Calculated properties

Compound, Space group, System, Theory, Remark, Result
zirconium trialuminide, "P4/mmm, #123", -, DFT (PBEsol), -, lowest zone-center optical phonon frequency (negative if imaginary) 102.7 cm^-1
NaPt2Te3, R-3m, -, DFT (PBEsol), -, lowest zone-center optical phonon frequency (negative if imaginary) 31.60 cm^-1
YScN₂, "Pmmn, #59", +1.5% biaxial strain in the (001) plane, DFT (PBEsol), doubtful: two programs disagree under PBEsol, lowest zone-center optical phonon frequency (negative if imaginary) -46.05 cm^-1
HfZr₂B₆, "P6/mmm, #191", -, DFT (PBEsol), -, lowest zone-center optical phonon frequency (negative if imaginary) 203.6 cm^-1; phonon contribution to the basal-plane electrical resistivity at 300 K 4.550 μΩ·cm; phonon-induced electrical resistivity in the c direction at 300 K 5.655 μΩ·cm; e-ph coupling constant 0.117; 300 K electron mean free path 49.01 nm